Cs2RbMg3H9 (R-3m); PBEsol; conduction-band effective mass 0.37 m_0